Computed values

amorphous In-Ga-Zn oxide (In:Ga:Zn = 3:2:1), O atom (bonded to 2 In and 1 Zn at 1.92 to 2.11 Å), defect-free, quenched sample 3
functional: DFT-r2SCAN
remark: such values missed their lab check; a learned potential made the glass
¹⁷O quadrupole coupling C_Q (eQV_zz/h): 3.63 MHz
quadrupolar asymmetry parameter η_Q: 0.32

amorphous In-Ga-Zn-O (In:Ga:Zn = 1:4:1), O atom (bonded to 1 In and 2 Ga; 1.81 Å from the defect) at an O vacancy (charge 0; the missing O was bonded to 3 Ga; nearest metals Ga at 2.2 Å, Ga at 2.3 Å, Ga at 2.3 Å, Zn at 2.8 Å and Ga at 3.1 Å)
functional: HSE06 on r²SCAN geometries
remark: such values missed their lab check; a learned potential made the glass; includes a lasting rearrangement of the glass; the sign means little, as η is near 1
¹⁷O quadrupole coupling C_Q (eQV_zz/h): -4.57 MHz

a-In-Zn-O (cation ratio In:Zn = 1:1), O atom (bonded to 1 In and 4 Zn at 2.04 to 2.21 Å), melt-quench model no. 5, without defects
functional: HSE06 on r²SCAN geometries
remark: such values missed their lab check; a learned potential made the glass
¹⁷O quadrupole coupling C_Q (eQV_zz/h): 1.39 MHz

amorphous In-Ga-Zn oxide (In:Ga:Zn = 2:3:1), O atom (bonded to 1 In and 3 Ga at 1.81 to 2.28 Å), defect-free, quenched sample 8
functional: HSE06 on r²SCAN geometries
remark: such values missed their lab check; a learned potential made the glass
¹⁷O quadrupole coupling C_Q (eQV_zz/h): -2.23 MHz

a-In-Ga-O (cation ratio In:Ga = 1:5), O atom (bonded to 2 Ga at 1.81 to 1.82 Å), melt-quench model no. 8, without defects
functional: DFT-r2SCAN
remark: such values missed their lab check; a learned potential made the glass; the sign means little, as η is near 1
¹⁷O quadrupole coupling C_Q (eQV_zz/h): -5.01 MHz
quadrupolar asymmetry parameter η_Q: 0.93

a-Ga-Zn-O (cation ratio Ga:Zn = 2:1), O atom (bonded to 2 Ga and 1 Zn; 3.73 Å from the defect) at an O vacancy with one H 2.5 Å away (charge -1; as H on metal; the missing O was bonded to 2 Ga and 2 Zn; the metals nearest to the vacant site are Zn at 1.6 Å, Ga at 2.1 Å, Ga at 2.2 Å, Zn at 2.4 Å and Ga at 3.6 Å)
functional: HSE06 on r²SCAN geometries
remark: such values missed their lab check; a learned potential made the glass; metals trap two of the electrons; the sign means little, as η is near 1
¹⁷O quadrupole coupling C_Q (eQV_zz/h): -4.73 MHz

amorphous InGaZnO4 cooled from the melt at 270 K/ps, O atom (bonded to 1 In and 2 Ga; 3.52 Å from the defect) at an O vacancy with one H 3.6 Å away (charge -1; as H on metal; the missing O was bonded to 2 In and 1 Ga; the metals nearest to the vacant site are Zn at 1.5 Å, In at 1.9 Å, Zn at 2.1 Å, Zn at 2.6 Å and Ga at 3.0 Å)
functional: LAK on r²SCAN geometries
remark: such values missed their lab check; a learned potential made the glass; metals trap two of the electrons, and in HSE06 such forms are almost never as stable as charge +1; includes a lasting rearrangement of the glass
¹⁷O quadrupole coupling C_Q (eQV_zz/h): 3.01 MHz

amorphous In-Zn oxide (In:Zn = 2:1), O atom (bonded to 3 In; to 4 In without the defect; 2.61 Å from the defect) at an O vacancy (charge +2; the missing O was bonded to 4 In; nearest metals In at 2.3 Å, In at 2.4 Å, In at 2.5 Å, In at 2.8 Å and Zn at 3.4 Å)
functional: LAK on r²SCAN geometries
remark: such values missed their lab check; a learned potential made the glass
¹⁷O quadrupole coupling C_Q (eQV_zz/h): 3.79 MHz

a-Ga-Zn-O (cation ratio Ga:Zn = 1:1), O atom (bonded to 1 Ga and 3 Zn; 2.84 Å from the defect) at an O vacancy holding one H (charge -1; as H on metal; the missing O was bonded to 2 Ga and 1 Zn; nearest metals Ga at 1.7 Å, Ga at 2.0 Å, Zn at 2.2 Å, Ga at 3.6 Å and Ga at 3.6 Å)
functional: LAK on r²SCAN geometries
remark: such values missed their lab check; a learned potential made the glass; metals trap two of the electrons; the sign means little, as η is near 1
¹⁷O quadrupole coupling C_Q (eQV_zz/h): 2.67 MHz

a-Ga-Zn-O (cation ratio Ga:Zn = 5:1), O atom (bonded to 3 Ga; 2.70 Å from the defect) at interstitial H (charge -1; as H on metal; nearest metals Zn at 1.7 Å, Ga at 1.7 Å, Zn at 2.5 Å, Ga at 2.9 Å and Ga at 3.1 Å)
functional: LAK on r²SCAN geometries
remark: such values missed their lab check; a learned potential made the glass; usually not the lowest form at this charge
¹⁷O quadrupole coupling C_Q (eQV_zz/h): 3.87 MHz

amorphous In-Ga-Zn-O (In:Ga:Zn = 2:1:3), O atom (bonded to 3 In and 1 Zn; 2.85 Å from the defect) at an O vacancy holding one H (charge -1; as H on metal; the missing O was bonded to 2 In and 2 Zn; nearest metals In at 1.4 Å, In at 2.3 Å, Zn at 2.4 Å, Zn at 3.1 Å and Zn at 3.1 Å)
functional: LAK on r²SCAN geometries
remark: such values missed their lab check; a learned potential made the glass; it may ionize in a larger cell; metals trap two of the electrons, and in HSE06 such forms are almost never as stable as charge +1
¹⁷O quadrupole coupling C_Q (eQV_zz/h): 2.27 MHz

amorphous In-Ga-Zn-O (In:Ga:Zn = 10:1:1), O atom (neighbours Zn at 1.86 Å (which has 4 O), In at 2.08 Å (6 O), In at 2.14 Å (4 O); 2.7 Å from the defect) at an O vacancy (charge 0; the missing O was bonded to 2 In, 1 Ga and 1 Zn; nearest metals In at 1.4 Å, Ga at 1.7 Å, In at 2.5 Å, Zn at 2.6 Å and In at 3.5 Å)
functional: DFT-r2SCAN
remark: such values missed their lab check; a learned potential made the glass
¹⁷O quadrupole coupling C_Q (eQV_zz/h): 3.59 MHz
quadrupolar asymmetry parameter η_Q: 0.74